| formula | space group | expt. | functional | result |
|---|---|---|---|---|
| MgWMoO₇ | R3m | - | DFT-r2SCAN | density 3.29 g/cm3; energy relative to competing phases 55 meV/atom; cohesive energy per atom 5.88 eV per atom |
| EuB₂O₄ | Aea2 | EuB2O4 (Pbcn): density 4.61 g/cm³ | DFT-r2SCAN | density 4.62 g/cm3; energy relative to competing phases 7 meV/atom; cohesive energy per atom 6.57 eV per atom |
| YFe₇Al₅ | Imm2 | - | DFT-PBE | density 5.65 g/cm3; energy relative to competing phases 15 meV/atom; cohesive energy per atom 4.60 eV per atom; DOS at the Fermi level 0.59 per eV per atom |
| Cs2AgWCl6 | Fm-3m | - | r2SCAN+rVV10 | density 4.69 g/cm3; cohesive energy per atom 3.63 eV per atom |
| MoMn2FeB4 | Pm | - | DFT-r2SCAN | density 7.03 g/cm3; cohesive energy per atom 5.59 eV per atom; DOS at the Fermi level 0.386 per eV per atom |
| Li4V3O8 | P4332 | - | r2SCAN+U | density 3.66 g/cm3; energy relative to competing phases 69 meV/atom |
| BaFeCoAs2 | I-4m2 | - | DFT-r2SCAN | density 6.43 g/cm3; energy relative to competing phases 47 meV/atom; cohesive energy per atom 4.08 eV per atom; DOS at the Fermi level 0.39 per eV per atom |
| LiBa₄AsSe₃ | P3m1 | - | DFT-r2SCAN | density 4.77 g/cm3; energy relative to competing phases 18 meV/atom; cohesive energy per atom 4.21 eV per atom |